Simulation summary

r2SCAN meta-GGA run on Th11Os14Ta4B2O20 in P4/mmm finished: bulk modulus = 234 GPa
GGA-PBEsol run on Lu3Be2Si3 in Cmcm finished: shear modulus = 75.2 GPa, Young's modulus = 180 GPa
r2SCANh run on Sn4AuCs5 in R-3, No. 148 finished: energy of formation = -0.32 eV/atom
r2SCAN linear response run on BaCuO2 (barium cuprate) in Cmcm, No. 63 finished: magnon bandwidth by linear response = 459 meV, Curie-Weiss temperature by linear response = -354 K, mean-field Néel temperature by linear response = 450 K
r2SCAN meta-GGA run on RaNaP (10-12) in P6_3/mmc, No. 194 finished: surface energy = 0.52 J/m2
r2SCAN meta-GGA run on SnFeW2 in P-4m2, No. 115 finished: density = 12.52 g/cm³, energy above competing phases = 76 meV/atom, cohesive energy = 5.89 eV/atom
r2SCAN meta-GGA run on CdNa4OF4 in P4/nmm, No. 129 finished: net moment = 0.00 μB/atom
r2SCAN meta-GGA run on In3Ir12WB2 in P-4m2, No. 115 finished: bulk modulus = 287 GPa